DFT results

At the MACE-MPA-0+D3(BJ) (machine-learned potential) level, ordered W$_{0.5}$Mo$_{0.5}$S$_2$ (Cm) shows a volume of 17.6 Å³/atom.
According to DFT-PBEsol, ordered W$_{0.25}$Mo$_{0.75}$(010) (Cmmm) (11.1 Å film) has a mean distance to the nearest neighbour of 2.651 Å, a distance between the film's outermost nuclei of 8.711 Å and a shortest distance between two atoms of 2.624 Å.
According to DFT-PBE, a neutral silicon vacancy in GdRuPdSi$_2$ (I-4m2) (25-atom cell, from the pure elements) has a formation energy of 3.04 eV.
At the HSEsol level, gallium on the tin site in SnSbPS$_6$ (R3) (1 in 4) (remark: doubtful) shows a net spin moment of the cell of 1 μB.
At the DFT (LDA) level, a 2D form of boron nitride (BN) (Fmm2) (2 layers) shows a cleavage energy of 0.17 J/m2.
At the PET-OMat-S (machine-learned potential) level, a neutral titanium antisite on the nickel site (next to 12 Al) in Ti$_2$TaNi$_2$Al$_{11}$ (P4mm) (32-atom cell, from the pure elements) shows a formation energy of 0.26 eV.
At the HSE06@PBE level, InGa$_2$PAs$_2$ (Imm2) shows a calculated band gap of 1.06 eV.
According to r2SCAN+rVV10, η-AuSn$_4$ (Ccce) has a density of states within about 0.2 eV of the Fermi level of 0.400 states/eV per atom.
At the DFT-PBE level, Ga$_2$AlAs$_3$(010) (Imm2) (18.3 Å film) shows an electron affinity of 4.11 eV.
At the SevenNet-0+D3(BJ) (machine-learned potential) level, MgCdSnGeO6 (R3) shows a shear modulus (Hill average) of 57.74 GPa, a Young's modulus (Hill average) of 154.0 GPa, an elastic constant C11 of 280.0 GPa, an elastic constant C12 of 144.5 GPa, an elastic constant C13 of 94.83 GPa and an elastic constant C33 of 196.9 GPa.
At the PET-OMat-S (machine-learned potential) level, FePdSi$_2$(100) (P2$_1$) (13.9 Å film) shows a surface energy of 1.07 J/m2.
According to DFT (r2SCAN), zinc blende beryllium selenide has a static dielectric constant of 7.5.
At the PBE+rVV10L level, In$_2$PBr (Pmn2$_1$) (remark: doubtful: the gap is so narrow that the bands may be inverted) shows a hole mass (harmonic mean over directions) of 0.562 m_e.
At the DFT-PBEsol level, ordered BaSi$_{0.5}$Ge$_{1.5}$ (C222$_1$) shows a mean distance from Si to its 3 nearest neighbours of 2.500 Å.
At the TPSS level, Si2CGe (R3m) (remark: doubtful) shows a density of states within about 0.4 eV of the Fermi level of 0.246 states/eV per atom.
According to DFT-PBE, Sc3InGa2N6 (C2/m) has a bulk modulus of 184 GPa.